Simulation summary

unmodified (-111) face of monoclinic-phase ZrO₂, top Zr atom (originally bonded to 6 O) carrying 2 tfac (the surface has 2 H on its O atoms; tfac = trifluoroacetylacetonate), cell area 1.33 nm² | r²SCAN+rVV10 (remark: a state may be metastable) | outward displacement of the Zr atom: 0.03 Å